Computed values

[r2SCAN] thorium diantimonide (space group P4/nmm), (100) surface plane, 10.9 Å film: electronic density of states near the Fermi level (within about 0.2 eV) = 0.483 states/eV per atom
[PBE] Pt2GeSi (space group Pmc21), (010) surface, 18.3 Å film: electronic density of states near the Fermi level (within about 0.2 eV) = 0.384 states/eV per atom
[r2SCAN] hexagonal yttrium disilicide, (11-20) surface plane, 10.2 Å film: electronic density of states near the Fermi level (within about 0.2 eV) = 0.352 states/eV per atom
[LDA] Si2GeSn (space group R3m) (remark: doubtful): electronic density of states near the Fermi level (within about 0.2 eV) = 0.057 states/eV per atom
[LDA] GaSn (space group P63/mmc), (10-10) surface, 11.5 Å film: electronic density of states near the Fermi level (within about 0.2 eV) = 0.434 states/eV per atom
[vdW-DF2] CoP (space group Pnma): electronic density of states near the Fermi level (within about 0.2 eV) = 0.693 states/eV per atom
[WC] TaNi3 (space group Pmmn), (100) surface, 8.4 Å film: electronic density of states near the Fermi level (within about 0.2 eV) = 0.663 states/eV per atom
[RPBE] ε-dititanium nitride (space group P42/mnm), (001) surface plane, 4.6 Å film: electronic density of states near the Fermi level (within about 0.2 eV) = 1.084 states/eV per atom
[PBE] SnSi4C3Ge2 (space group R3m), (11-20) surface plane, 7.0 Å film: electronic density of states near the Fermi level (within about 0.2 eV) = 0.205 states/eV per atom
[PBEsol] TaMoC2 (space group P-6m2), (11-20) surface plane, 7.4 Å film: electronic density of states near the Fermi level (within about 0.2 eV) = 0.610 states/eV per atom
[PBEsol] CuSn4, (110) film, about 8 Å thick, with In for the outermost Sn (remark: doubtful): electronic density of states near the Fermi level (within about 0.2 eV) = 0.427 states/eV per atom
[rev-vdW-DF2] AlCu (space group R-3m), (10-11) surface plane, 4.8 Å film (remark: doubtful): electronic density of states near the Fermi level (within about 0.2 eV) = 0.480 states/eV per atom
[PBE+SOC] tellurium, film, in (001) orientation,, about 10 Å thick, with Se for the outermost Te (remark: doubtful): electronic density of states near the Fermi level (within about 0.2 eV) = 0.749 states/eV per atom
[PBE] orthorhombic nickel germanide, (001) surface plane, 5.8 Å film: electronic density of states near the Fermi level (within about 0.2 eV) = 0.514 states/eV per atom
[LDA] MoGeSi (space group I4mm), (110) surface plane, 11.5 Å film: electronic density of states near the Fermi level (within about 0.2 eV) = 0.546 states/eV per atom
[PBEsol] vanadium diantimonide (space group I4/mcm), (101) surface plane, 8.4 Å film: electronic density of states near the Fermi level (within about 0.2 eV) = 0.812 states/eV per atom